First-principles data

- van der Waals stack of two identically oriented BN monolayers in the Ab Bc arrangement, biaxially strained by +2%, stacking written from the bottom layer up, anion sites capitalized: HSE06 on r2SCAN+rVV10 geometries (remark: not checked against measurements) vacuum-aligned VBM at K (upper-side vacuum) -6.578 eV, share of the VBM partial charge density in layer 1 from the bottom 100 %, share of the VBM partial charge density in layer 2 from the bottom 0.00 %, M-point conduction-band minimum (CBM) measured from the upper-surface vacuum level -0.881 eV, share of the CBM partial charge density in layer 1 from the bottom 38 %, share of the CBM partial charge density in layer 2 from the bottom 62 %
- In-Ga-Zn oxide (amorphous, 1:1:2 metal atomic ratio), O atom (bonded to 2 Ga and 1 Zn at 1.85 to 2.06 Å), defect-free quenched configuration #3: r2SCAN with semicore states (remark: such values missed their lab check; a learned potential made the glass) nuclear quadrupole coupling constant C_Q of ¹⁷O 1.71 MHz
- GaN in the flat-layer P6_3/mmc-type hexagonal structure (planarity imposed), 8.33% of cation sites occupied by In, σ = 0, single SQS configuration, Ga44In4N48: DFT (r2SCAN) (remark: not checked against measurements) relative energy (wurtzite phase = 0) 477.8 meV per formula unit
- polar orthorhombic (Pca21) Hf0.5Zr0.5O2 with Sc on 6.25% of the cation sites and compensating vacancies on 1.56% of the O sites, (001) film at 0% biaxial strain, one quasi-random Hf15Zr15Sc2O63 cell, uniform polarization reversal with the polar and spacer layers swapping roles: HSE06 on r2SCAN+rVV10 geometries (remark: not checked against measurements) polarisation switching barrier 50.8 meV per formula unit
- the aqueous cleavage of the Ge-O bond of Ge(OH)3-OGe(OH)3 (a cluster model of GeO2) by H3PO4, 3 further explicit waters, etchant at 1 mol/L, associative path: ωB97M-V/SMD//B3LYP-D4 (remark: this method missed its lab check) free energy of activation ΔG_act (25 °C, max. rise from reactants or any prior minimum) 39.0 kJ/mol, common logarithm of the transition-state theory (TST) rate per bond per second in 1 molar etchant at 25 °C 6.0, log_10 of the per-bond second-order Eyring rate constant (M⁻¹ s⁻¹) at 25 °C in the dilute limit 6.0
- gas-phase dissociative ionization e⁻ + c-Si6H12 → H11Si6 (SMILES [SiH]1[SiH2][SiH2][SiH2][SiH2][SiH2]1) + H⁺ + 2 e⁻, parent molecule: cyclohexasilane: ωB97M-V//ωB97X-D3(BJ) (remark: not checked against measurements) thermochemical reaction threshold ΔE(0 K) 17.09 eV
- free-standing (110) film of 5 cation layers cut from zinc blende (F-43m) ZnO, indexed with a = 4.5 Å, b = 4.5 Å, c = 4.5 Å, no adsorbates: r2SCAN+rVV10 (remark: the same calculation in HSE06 missed its lab check; the k-mesh can miss a band edge) IE from the bulk valence band edge (two-face mean) 6.28 eV
- isolated neutral Li–Xe atom pair, head-on approach along the lowest potential curve found, at the stated c.m. energy: scalar-relativistic MP2 (remark: not checked against measurements) apsis of the collision at 1 eV 2.145 angstrom, apsis of the collision at 3 eV 1.822 angstrom, apsis of the collision at 10 eV 1.472 angstrom, apsis of the collision at 30 eV 1.136 angstrom, apsis of the collision at 100 eV 0.794 angstrom, apsis of the collision at 300 eV 0.555 angstrom
- AlN in the amorphous state, reaction Al-N + H2 → Al-H + H-N of one molecule with one Al-N bond, reaction at one typical 1.97 Å bond, where the attacked Al has 4 N ligands and the departing N binds 4 Al at 89°, 107° and 112° to that bond: PBE0-D3(BJ) on r2SCAN+rVV10 geometries (remark: not checked against measurements; a learned potential made the glass; the search is unsure in glasses with a metal) insertion energy of the intact molecule from the gas phase to a site beside the bond in the empty glass 1.07 eV
- monoclinic ZrO2, As_{O}, most stable configuration of each charge state: DFT (r2SCAN) (remark: not checked against measurements) relaxation volume ΔV_rel of the -1 charge state, Fermi energy at the valence band edge 5.8 Å³, relaxation volume in charge state -1 with the Fermi level at the conduction band minimum 5.7 Å³, slope of defect formation energy vs. (001) biaxial tensile strain, charge state -1, Fermi level at VBM -376 meV/%, rate of change of formation energy with axial tensile strain, stress applied along [100] only, charge -1, electron chemical potential at the valence band maximum -47 meV/%
- initially bare anatase TiO2(101), after adsorbing 2.6 HF per nm², 1.16 nm² cell: r2SCAN+rVV10 mean Bader charge before modification of surface O bonded to 1 H of the added atoms -1.04 e, Q_Bader (mean, after modification) of surface O bonded to 1 added H -1.22 e, mean interatomic distance, prior to modification, along the O–Ti back bonds that stay intact, for surface O binding 1 added H 1.829 angstrom, final mean length of surviving O–Ti back bonds at surface O coordinated by 1 added H 1.994 angstrom
- O-site N in amorphous In-Ga mixed oxide ([In]:[Ga] = 1:1), site: O, original bonds: O–Ga 1.84 Å, O–Ga 1.84 Å, O–In 2.18 Å: HISS (remark: a learned potential made the glass; not checked against measurements, and a related check on crystals missed; one site in one model; includes a lasting rearrangement of the glass) (-1/+1) thermodynamic transition level below the conduction band edge 0.82 eV, (-1/+1) thermodynamic transition level above the valence band edge 2.97 eV
- dissociation of ReO2F into ReO2 and F in the gas phase: CCSD(T)//ωB97X-D3(BJ) (remark: not checked against measurements; some of this molecule's thresholds have a large triples correction) bond dissociation energy (BDE) at 0 K 6.04 eV
- gaseous BMeI2⁺, doublet, rearranged, cation of: diiodo(methyl)borane: ωB97X-D3(BJ) Hirshfeld charge of the boron atom 0.16 e, net charge on each I atom from Hirshfeld population analysis 0.37 e, Hirshfeld ρ_s(B) 0.02, spin population (Hirshfeld) of each iodine atom 0.49
- fourth intermediate in the aqueous cleavage of the Si-N bond of SiF3-NHSiH3 (a cluster model of silicon nitride) by water (helped by ethylenediamine), 3 further explicit waters, etchant at 1 mol/L, associative path; at this point: adduct: B3LYP-D4/C-PCM internuclear distance of the scissile Si–N bond to the leaving group 2.045 angstrom, Si–O distance to the incoming group 1.589 angstrom, new bond–leaving group bond angle 92 °
- polar Pca2₁ Hf0.5Zr0.5O2 containing Al on 6.25% of cation sites together with compensating O-site vacancies on 1.56% of O sites, (111) thin film under +2% biaxial strain, one quasirandom Hf15Zr15Al2O63 supercell: r2SCAN+rVV10 effective coordination number (ECN) of Al 5.1, mean bond length around Al 1.910 angstrom, effective coordination number (ECN) of Hf 6.5, mean bond length around Hf 2.127 angstrom, effective coordination number (ECN) of Zr 6.4, mean bond length around Zr 2.137 angstrom
- Mg1 O1 in #225, (211) surface, slab thickness 15.4 Å, 1×1 surface unit cell, geometry optimized, interplanar distance at the cut 0.86 Å, mixed Mg/O termination on both faces, O at depth 0.42 Å from the uppermost atom: DFT (r2SCAN) atomic displacement along the outward surface normal from the bulk-truncated position -0.06 angstrom, displacement parallel to the surface from the ideal bulk site 0.06 angstrom, Bader effective charge Q -1.62 e, closest O-Mg contact 1.876 angstrom
- polar Pca2₁ Hf0.5Zr0.5O2 containing Y on 6.25% of cation sites together with compensating O-site vacancies on 1.56% of O sites, biaxially strained (+3%) (001) film, single Hf15Zr15Y2O63 SQS, coherent polarization reversal, O-crossing path through Pbcm (cation planes traversed): HSE06 on r2SCAN+rVV10 geometries calculated band gap (at the transition state) 4.52 eV
- gas-phase electron-impact dissociative ionization e + NbCl5(AsH3) → NbCl4(AsH3)⁺ + Cl + 2e: r2SCAN-D4//ωB97X-D3(BJ) (remark: not checked against measurements) thermochemical reaction threshold ΔE(0 K) 10.37 eV
- In-Ga-Zn oxide (amorphous, 2:1:2 metal atomic ratio), O atom (neighbours Ga at 1.80 Å (which has 4 O), In at 2.11 Å (5 O), In at 2.17 Å (5 O); 1.6 Å from the defect) at an O vacancy (charge +2; the missing O was bonded to 2 In, 1 Ga and 1 Zn; nearest metals Zn at 2.0 Å, Ga at 2.4 Å, In at 2.4 Å, In at 2.4 Å and Zn at 3.2 Å): LAK on r2SCAN geometries (remark: such values missed their lab check; a learned potential made the glass; includes a lasting rearrangement of the glass) nuclear quadrupole coupling constant C_Q of ¹⁷O 3.63 MHz, asymmetry parameter of the nuclear quadrupole interaction 0.81
- zinc-blende InP, Sn_{P}: r2SCAN+rVV10 (remark: this charge state isn't settled) r_min(Sn–In), charge state q = +1 2.70 angstrom, displacement of Sn from the lattice site in charge state +1 0.03 angstrom
- gas-phase electron-impact dissociative ionization Si(NH2) + e⁻ → NH2⁺ + Si + 2e⁻: PBE0-D3(BJ)//ωB97X-D3(BJ) (remark: not checked against measurements) thermochemical reaction threshold ΔE(0 K) 15.44 eV
- gas-phase reaction Mo(NtBu)2H(StBu) → Mo(NtBu)2 + tBuSH: transition-state theory on ωB97M(2)//PBE0-D3(BJ) (remark: not checked against measurements; the saddle lies below the separated products; a ground state's spin is unsure; the products need a change of spin) log10 of the high-pressure-limit unimolecular rate constant k∞ in s⁻¹ at 200 °C -13.6, log10 of the high-pressure-limit unimolecular rate constant k∞ in s⁻¹ at 300 °C -7.6, log10 of the high-pressure-limit unimolecular rate constant k∞ in s⁻¹ at 400 °C -3.5
- bimolecular gas-phase addition step H2 + OsO4 → OsH(O)3(OH): r2SCAN-D4//ωB97X-D3(BJ) (remark: not checked against measurements) 298 K activation enthalpy for the singlet channel measured from the separated-reactant asymptote 214.6 kJ/mol